First-principles data

With HSE, we obtain for IrSbTe (#198) a theoretical minimum direct energy gap of 1.61 eV.

Calculations on gadolinium yttrium oxide (Gd<sub>3</sub>Y<sub>13</sub>O<sub>24</sub>) (#1) with HSE yield a theoretical minimum direct energy gap of 5.54 eV and a theoretical band-gap energy (incl. SOC) of 5.50 eV.

With HSE, we obtain for Ga<sub>2</sub>GeTe (#122) a theoretical minimum direct energy gap of 1.03 eV and a theoretical band-gap energy (incl. SOC) of 0.84 eV.

With HSE, we obtain for lutetium ruthenium oxide (Lu<sub>2</sub>Ru<sub>2</sub>O<sub>7</sub>) (#227) a theoretical minimum direct energy gap of 1.77 eV.